DFT results

Experimentally, GeS (Pnma) has a formation enthalpy of -69 kJ/mol (298 K). According to r2SCAN+rVV10, GeS (germanium monosulfide) (#59) has a formation energy per atom of -0.25 eV per atom. According to r2SCAN meta-GGA, Ba$_3$SrCu$_8$Te$_8$ (#6) has a formation energy per atom of -0.85 eV per atom. According to r2SCAN meta-GGA, CrFe2Pt4 (I4/mmm) has a formation energy per atom of -0.33 eV per atom. At the r2SCAN meta-GGA level, CsIrPtSiAs (#44) shows a formation energy per atom of -0.56 eV per atom.